Li₂MnSiS₄(100) (space group I4̄) / DFT (r2SCAN) / surface energy 0.7 J/m²